Computed values

Task: estimate the DFT-HSE06 result for monoclinic CuTm2Ge2O8 [Cm, No. 8] (remark: 4f moments left out).
Answer: site magnetic moment (max.) 0.73 μ_B, magnetization 0.00 T and energy of the lowest non-ferromagnetic order relative to the ferromagnetic state -1 meV per magnetic atom